{"compound": "ZnZr5Sb3", "space_group": "P6_3/mcm", "system": "r²SCAN geometry", "method": "LAK + Boltzmann transport with a constant mean free path", "remark": "not checked against measurements", "transverse orbital magnetoresistance Δρ/ρ at Bλ = 100 T nm (averaged over three axes) [%]": 4.0, "transverse orbital magnetoresistance Δρ/ρ at Bλ = 1000 T nm (averaged over three axes) [%]": 51, "orbital Δρ_∥/ρ_0 averaged over three axes at Bℓ = 100 T·nm [%]": 1.8, "orbital Δρ_∥/ρ_0 averaged over three axes at Bℓ = 1000 T·nm [%]": 21}
{"compound": "Lu5Ge3C", "space_group": "P6_3/mcm", "system": "r²SCAN geometry", "method": "HSE06 + Boltzmann transport with a constant mean free path", "remark": "not checked against measurements", "transverse orbital magnetoresistance Δρ/ρ at Bλ = 100 T nm (averaged over three axes) [%]": 3.1, "transverse orbital magnetoresistance Δρ/ρ at Bλ = 1000 T nm (averaged over three axes) [%]": 75, "orbital Δρ_∥/ρ_0 averaged over three axes at Bℓ = 100 T·nm [%]": 1.6, "orbital Δρ_∥/ρ_0 averaged over three axes at Bℓ = 1000 T·nm [%]": 24}
{"compound": "InAu2Lu2", "space_group": "P4/mbm", "system": "r²SCAN geometry", "method": "r2SCAN + spin-orbit coupling + Boltzmann transport with a constant mean free path", "remark": "not checked against measurements", "transverse orbital magnetoresistance Δρ/ρ at Bλ = 100 T nm (averaged over three axes) [%]": 2.9, "transverse orbital magnetoresistance Δρ/ρ at Bλ = 1000 T nm (averaged over three axes) [%]": 60, "orbital Δρ_∥/ρ_0 averaged over three axes at Bℓ = 100 T·nm [%]": 1.6, "orbital Δρ_∥/ρ_0 averaged over three axes at Bℓ = 1000 T·nm [%]": 23}
{"compound": "Ga3Pd2La", "space_group": "P6/mmm", "system": "r²SCAN geometry", "method": "HSE06 + Boltzmann transport with a constant mean free path", "remark": "not checked against measurements", "transverse orbital magnetoresistance Δρ/ρ at Bλ = 100 T nm (averaged over three axes) [%]": 3.2, "transverse orbital magnetoresistance Δρ/ρ at Bλ = 1000 T nm (averaged over three axes) [%]": 58, "orbital Δρ_∥/ρ_0 averaged over three axes at Bℓ = 100 T·nm [%]": 1.2, "orbital Δρ_∥/ρ_0 averaged over three axes at Bℓ = 1000 T·nm [%]": 16}
{"compound": "MoSi2-type AlAu2", "system": "r²SCAN geometry", "method": "HSE06 + Boltzmann transport with a constant mean free path", "remark": "not checked against measurements; the lattice has imaginary phonons at 295 K in one or more functionals", "transverse orbital magnetoresistance Δρ/ρ at Bλ = 100 T nm (averaged over three axes) [%]": 0.57, "transverse orbital magnetoresistance Δρ/ρ at Bλ = 1000 T nm (averaged over three axes) [%]": 24, "orbital Δρ_∥/ρ_0 averaged over three axes at Bℓ = 100 T·nm [%]": 0.37, "orbital Δρ_∥/ρ_0 averaged over three axes at Bℓ = 1000 T·nm [%]": 16}
{"compound": "copper(II) selenide", "space_group": "Cmcm", "system": "crystal structure from r²SCAN, cell edges a, b, c in order of increasing length", "method": "r2SCAN + Boltzmann transport with a constant mean free path", "remark": "not checked against measurements", "transverse orbital magnetoresistance Δρ/ρ at Bλ = 100 T nm (averaged over three axes) [%]": 0.87, "transverse orbital magnetoresistance Δρ/ρ at Bλ = 1000 T nm (averaged over three axes) [%]": 31, "orbital Δρ_∥/ρ_0 averaged over three axes at Bℓ = 100 T·nm [%]": 0.51, "orbital Δρ_∥/ρ_0 averaged over three axes at Bℓ = 1000 T·nm [%]": 6.6}
{"compound": "Pd7Se2", "space_group": "P21/c", "system": "r2SCAN structure, axes b < a < c", "method": "LAK + Boltzmann transport with a constant mean free path", "remark": "not checked against measurements", "transverse orbital magnetoresistance Δρ/ρ at Bλ = 100 T nm (averaged over three axes) [%]": 3.8, "transverse orbital magnetoresistance Δρ/ρ at Bλ = 1000 T nm (averaged over three axes) [%]": 76, "orbital Δρ_∥/ρ_0 averaged over three axes at Bℓ = 100 T·nm [%]": 2.4, "orbital Δρ_∥/ρ_0 averaged over three axes at Bℓ = 1000 T·nm [%]": 40}
{"compound": "Zn3Au6Sr2", "space_group": "R-3c", "system": "r²SCAN geometry", "method": "PBEsol + Boltzmann transport with a constant mean free path", "remark": "not checked against measurements", "transverse orbital magnetoresistance Δρ/ρ at Bλ = 100 T nm (averaged over three axes) [%]": 7.4, "transverse orbital magnetoresistance Δρ/ρ at Bλ = 1000 T nm (averaged over three axes) [%]": 120, "orbital Δρ_∥/ρ_0 averaged over three axes at Bℓ = 100 T·nm [%]": 4.1, "orbital Δρ_∥/ρ_0 averaged over three axes at Bℓ = 1000 T·nm [%]": 54}